Within DFT-PBEsol, La2GdAl3Te6 (P1) is found to have a mean interatomic distance between gadolinium and its 9 nearest neighbouring atoms of 3.190 Å.